Zn3GaO4 in I-42m, substitutional Co impurity at the Ga site, substitution level 1/4; r²SCAN; substitutional energy 0.30 eV
SiO2 in Cmc21, N substituting for O (site 2 of 5), 1 in 16; SevenNet-l3i5 (machine-learned potential); substitutional energy 5.37 eV
Ga7P6As in R3, substitutional Sn impurity at the Ga site (site 3 of 3), substitution level 1/14; PET-OMAD-S (machine-learned potential); substitutional energy 0.82 eV
Mg2Cd3S3Te2 in Cm, As substituting for S (site 2 of 3), 1 in 9; LDA (remark: doubtful: it includes the strain energy of another functional's geometry); substitutional energy 1.90 eV